First-principles data

C [Fd-3m], Al on C's site next to interstitial C, charge 0, spin 1/2, about C1 symmetry, nucleus: C with 4 C at 1.52 to 1.56 Å, 2.26 Å from the atom with the most spin / r2SCAN on HSE06 geometries (remark: in a test radical the isotropic part was over 25% off the all-electron value) / isotropic ¹³C hyperfine coupling a 42.8 MHz / axial ¹³C hyperfine coupling b (A∥ = a + 2b) 4.01 MHz
3C-SiC [F-43m], silver-on-silicon substitution, 3C polytype, charge +1, spin 1, about C3v symmetry, nucleus: C with 4 Si at 1.89 Å, 2.92 Å from the atom with the most spin, mean of 3 alike / HSE / isotropic ¹³C hyperfine coupling a 4.63 MHz / axial ¹³C hyperfine coupling b (A∥ = a + 2b) 1.76 MHz / net spin on the atom (in its Voronoi cell) 0.030 electrons / net s spin on the atom (in its PAW sphere) 0.002 electrons / net p spin on the atom (in its PAW sphere) 0.018 electrons